Computed values

According to rev-vdW-DF2 with spin-orbit coupling, a bilayer of MoSSe (Se-Mo-S from the bottom) on MoSSe (S-Mo-Se from the bottom) in AbA BcB stacking (under a vertical pressure of 2 GPa, sites lettered from the bottom, anions in capitals) (remark: not checked against measurements) has a splitting of the top two valence bands at K of 77 meV and a mean electrostatic potential at the upper layer's atoms minus the lower's of -57.4 mV.